Calculated properties

ωB97M-V//ωB97X-D3(BJ) predicts that Si(CH3)4 + NH2 → Si(CH2)(CH3)3 + NH3 (abstraction, gas phase) has a H(products) − H(reactants) at 298 K of -22.3 kJ/mol, a free enthalpy of reaction ΔrG at 100 °C and 1 bar of -33.4 kJ/mol, a free enthalpy of reaction ΔrG at 200 °C and 1 bar of -36.1 kJ/mol, a free enthalpy of reaction ΔrG at 300 °C and 1 bar of -38.7 kJ/mol and a free enthalpy of reaction ΔrG at 400 °C and 1 bar of -41.2 kJ/mol.

PW6B95-D3(BJ)//ωB97X-D3(BJ) gives the homogeneous gas-phase protolytic reaction between MoO2(NH2)Cl and NH3 producing MoO2(NH2)2 and HCl (remark: the same calculation in ωB97M-V missed its lab check on transition metals' reaction enthalpies) a H(products) − H(reactants) at 298 K of 63.3 kJ/mol.

ωB97M-V//ωB97X-D3(BJ) predicts that the reaction of HfF4 with SiHCl3 to form Hf(SiCl3)F3 and HF in the gas phase (remark: not checked against measurements; an atom bridges the metal and another atom in the product) has a H(products) − H(reactants) at 298 K of 217.2 kJ/mol, a free enthalpy of reaction ΔrG at 100 °C and 1 bar of 218.6 kJ/mol, a free enthalpy of reaction ΔrG at 200 °C and 1 bar of 220.0 kJ/mol, a free enthalpy of reaction ΔrG at 300 °C and 1 bar of 221.3 kJ/mol and a free enthalpy of reaction ΔrG at 400 °C and 1 bar of 222.6 kJ/mol.

ωB97M-V//ωB97X-D3(BJ) gives the gas-phase abstraction Ru(cod)(CO)3 + OH → Ru(cyclo[CH2CH2CHCHCH2CHCHCH])(CO)3 + H2O (cod: 1,5-cyclooctadiene) (remark: this method missed its lab check on transition metals' reaction enthalpies) a H(products) − H(reactants) at 298 K of -136.9 kJ/mol, a free enthalpy of reaction ΔrG at 100 °C and 1 bar of -142.1 kJ/mol, a free enthalpy of reaction ΔrG at 200 °C and 1 bar of -143.5 kJ/mol, a free enthalpy of reaction ΔrG at 300 °C and 1 bar of -144.9 kJ/mol and a free enthalpy of reaction ΔrG at 400 °C and 1 bar of -146.3 kJ/mol.

ωB97M-V//ωB97X-D3(BJ) predicts that gas-phase ligand exchange between Nb(CH3O)5 and Zn(C2H5)2 to form Nb(C2H5)(CH3O)4 and Zn(C2H5)(CH3O) (remark: not checked against measurements) has a H(products) − H(reactants) at 298 K of 67.7 kJ/mol, a free enthalpy of reaction ΔrG at 100 °C and 1 bar of 64.4 kJ/mol, a free enthalpy of reaction ΔrG at 200 °C and 1 bar of 63.7 kJ/mol, a free enthalpy of reaction ΔrG at 300 °C and 1 bar of 63.0 kJ/mol and a free enthalpy of reaction ΔrG at 400 °C and 1 bar of 62.4 kJ/mol.

PBE0-D3(BJ)//ωB97X-D3(BJ) predicts that the homogeneous gas-phase protolytic reaction between Pt(NH2)3F3 and NH3 producing Pt(NH2)4F2 and HF (remark: the same calculation in ωB97M-V missed its lab check on transition metals' reaction enthalpies; spin-contaminated) has a H(products) − H(reactants) at 298 K of 1.9 kJ/mol.

r²SCAN-D4//ωB97X-D3(BJ) gives gas-phase ligand exchange between RuOF4 and AlI3 to form RuOF3I and AlFI2 (remark: not checked against measurements) a H(products) − H(reactants) at 298 K of -104.3 kJ/mol.

PBE0-D3(BJ)//ωB97X-D3(BJ) gives the homogeneous gas-phase protolytic reaction between MoO2Br2 and PH3 producing MoO2(PH2)Br and HBr (remark: the same calculation in ωB97M-V missed its lab check on transition metals' reaction enthalpies) a H(products) − H(reactants) at 298 K of 79.7 kJ/mol.

r²SCAN-D4//ωB97X-D3(BJ) predicts that the bimolecular oxidative-addition reaction between Ru(CH2CHCHCH2)(CO)2(g) and CH3OH(g) producing RuH(CH2CHCHCH2)(CH3O)(CO)2(g) (remark: the same calculation in ωB97M-V missed its lab check on transition metals' reaction enthalpies; a species has a lower, rearranged form) has a H(products) − H(reactants) at 298 K of -9.4 kJ/mol.

PW6B95-D3(BJ)//ωB97X-D3(BJ) predicts that the gas-phase protolysis Ga(C2H5)I2 + HI → GaI3 + C2H6 has a H(products) − H(reactants) at 298 K of -127.8 kJ/mol.

r²SCAN-D4//ωB97X-D3(BJ) predicts that the gas-phase protolysis Ti(N(CH3)2)2Cl2 + HCl → Ti(N(CH3)2)Cl3 + HN(CH3)2 (remark: the same calculation in ωB97M-V missed its lab check on transition metals' reaction enthalpies) has a H(products) − H(reactants) at 298 K of -51.2 kJ/mol.

CCSD(T)//ωB97X-D3(BJ) predicts that the gas-phase protolysis Mo(OH)F5 + H2O → Mo(OH)2F4 + HF (remark: the same calculation in ωB97M-V missed its lab check on transition metals' reaction enthalpies) has a H(products) − H(reactants) at 298 K of 1.9 kJ/mol.

PW6B95-D3(BJ)//ωB97X-D3(BJ) gives the homogeneous gas-phase protolytic reaction between Rh(NH2)2Cl and NH3 producing Rh(NH2)3 and HCl (remark: the same calculation in ωB97M-V missed its lab check on transition metals' reaction enthalpies) a H(products) − H(reactants) at 298 K of 57.3 kJ/mol.

ωB97M-V//ωB97X-D3(BJ) predicts that gas-phase ligand exchange between NbBr5 and SiH2I2 to form NbBr4I and SiH2BrI (remark: not checked against measurements) has a H(products) − H(reactants) at 298 K of -2.0 kJ/mol, a free enthalpy of reaction ΔrG at 100 °C and 1 bar of -7.0 kJ/mol, a free enthalpy of reaction ΔrG at 200 °C and 1 bar of -8.3 kJ/mol, a free enthalpy of reaction ΔrG at 300 °C and 1 bar of -9.5 kJ/mol and a free enthalpy of reaction ΔrG at 400 °C and 1 bar of -10.8 kJ/mol.

r²SCAN-D4//ωB97X-D3(BJ) predicts that the gas-phase oxidative-addition reaction [Ir(acac)(CO)] + H2S → [IrH(acac)(SH)(CO)] (acac: acetylacetonate) (remark: the same calculation in ωB97M-V missed its lab check on transition metals' reaction enthalpies) has a H(products) − H(reactants) at 298 K of -214.2 kJ/mol.

CCSD(T)//ωB97X-D3(BJ) gives the gas-phase protolysis Ru(NH2)2F3 + NH3 → Ru(NH2)3F2 + HF (remark: the same calculation in ωB97M-V missed its lab check on transition metals' reaction enthalpies) a H(products) − H(reactants) at 298 K of -7.6 kJ/mol.

PBE0-D3(BJ)//ωB97X-D3(BJ) predicts that the gas-phase reaction of dicarbonyl(cyclopentadienyl)ethylruthenium with HBr to form Ru(C2H5)Br(CO)2 and cyclopentadiene (remark: the same calculation in ωB97M-V missed its lab check on transition metals' reaction enthalpies) has a H(products) − H(reactants) at 298 K of 78.2 kJ/mol.

ωB97M-V//ωB97X-D3(BJ) predicts that gas-phase ligand exchange between SiF4 and GeH4 to form SiHF3 and GeH3F (remark: not checked against measurements) has a H(products) − H(reactants) at 298 K of 89.1 kJ/mol, a free enthalpy of reaction ΔrG at 100 °C and 1 bar of 78.3 kJ/mol, a free enthalpy of reaction ΔrG at 200 °C and 1 bar of 75.4 kJ/mol, a free enthalpy of reaction ΔrG at 300 °C and 1 bar of 72.6 kJ/mol and a free enthalpy of reaction ΔrG at 400 °C and 1 bar of 69.8 kJ/mol.

CCSD(T)//ωB97X-D3(BJ) gives the gas-phase protolysis InCl3 + (CH3)3CNH2 → In((CH3)3CNH)Cl2 + HCl a H(products) − H(reactants) at 298 K of 71.8 kJ/mol.

ωB97M-V//ωB97X-D3(BJ) predicts that the gas-phase ligand exchange Co(CH2CHCH2)(CO)3 + TiCl4 → CoCl(CO)3 + Ti(CH2CHCH2)Cl3 (remark: not checked against measurements) has a H(products) − H(reactants) at 298 K of 37.0 kJ/mol, a free enthalpy of reaction ΔrG at 100 °C and 1 bar of 14.2 kJ/mol, a free enthalpy of reaction ΔrG at 200 °C and 1 bar of 8.6 kJ/mol, a free enthalpy of reaction ΔrG at 300 °C and 1 bar of 3.0 kJ/mol and a free enthalpy of reaction ΔrG at 400 °C and 1 bar of -2.5 kJ/mol.

CCSD(T)//ωB97X-D3(BJ) gives SiCl(CH3)3 + OH → SiCl(CH2)(CH3)2 + H2O (abstraction, gas phase) a H(products) − H(reactants) at 298 K of -70.1 kJ/mol.

r²SCAN-D4//ωB97X-D3(BJ) predicts that gas-phase ligand exchange between VCl4 and AlH(CH3)2 to form VHCl3 and Al(CH3)2Cl (remark: not checked against measurements) has a H(products) − H(reactants) at 298 K of -26.9 kJ/mol.

CCSD(T)//ωB97X-D3(BJ) gives the gas-phase abstraction Ta(CH3)3Cl2 + CH3 → Ta(CH3)3Cl + CH3Cl (remark: the same calculation in ωB97M-V missed its lab check on transition metals' reaction enthalpies; strong spin-orbit coupling is left out) a H(products) − H(reactants) at 298 K of 82.0 kJ/mol.

ωB97M-V//ωB97X-D3(BJ) gives the gas-phase abstraction Rh(acac)(cod) + CH3 → Rh(CH3C(O)CHC(CH2)O)(cod) + CH4 (acac: acetylacetonate, cod: 1,5-cyclooctadiene) (remark: this method missed its lab check on transition metals' reaction enthalpies) a H(products) − H(reactants) at 298 K of -43.1 kJ/mol, a free enthalpy of reaction ΔrG at 100 °C and 1 bar of -40.8 kJ/mol, a free enthalpy of reaction ΔrG at 200 °C and 1 bar of -40.3 kJ/mol, a free enthalpy of reaction ΔrG at 300 °C and 1 bar of -39.8 kJ/mol and a free enthalpy of reaction ΔrG at 400 °C and 1 bar of -39.3 kJ/mol.